First-principles data

Measurements on AlN (wurtzite, P63mc) find an electron affinity of 1.9 eV (298 K).
Task: estimate the AM05 result for an AlN(110) slab in P4_2/mnm (16.8 Å slab).
Answer: EA 3.11 eV

Q: What does vdW-DF2 give for a W2Mo(001) slab in Cmcm (11.1 Å slab) (remark: doubtful: it includes the strain energy of another functional's geometry)?
A: The surface formation energy is 2.60 J m⁻².

Q: What does SevenNet-l3i5 (machine-learned potential) give for MnCoZn2 in I4/mmm (remark: doubtful: it relaxed to a cell whose proportions differ from the given one's by over 8%; without LO-TO splitting)?
A: The maximum zone-center phonon frequency (no LO-TO splitting) is 285 1/cm.

Q: What does HSE give for Mg2Cd4ZnSe7 in R3m?
A: The calculated width of the largest electronic gap close to EF is 1.901 eV and the calculated electronic gap between occupied and empty levels is 1.901 eV.

Q: What does HSE give for YCu4 in I4/mmm?
A: The electronic density of states near the Fermi level (within about 0.2 eV) is 0.339 states/eV per atom.

Q: What does r2SCAN+D3(BJ) give for a Sr2ZnAl3(010) slab in Cm (11.7 Å slab)?
A: The E_vac − EF is 3.29 eV.

Q: What does r2SCAN+SOC give for Sc3SeS2 in Immm?
A: The electronic density of states near the Fermi level (within about 0.2 eV) is 0.535 states/eV per atom.

Q: What does AM05 give for LiAlCu6 in P4/mmm (remark: doubtful: it includes the strain energy of another functional's geometry)?
A: The energy of mixing ΔE_mix (reference states: LiCu3 and AlCu3, both in space group Pm-3m) is -11.44 meV/atom.